DFT results

HSE06 (relaxed in HSE06) gives a single F-for-O substitution in a low-density model of amorphous InGaZnO4 at 4.75 g/cm³ (site average) (remark: a learned potential made the glass; not checked against measurements) an incorporation energy of ½F2 into the O vacancy (initial charge 0, final charge +1, Fermi energy at the CBM, negative if exothermic) of -4.03 eV.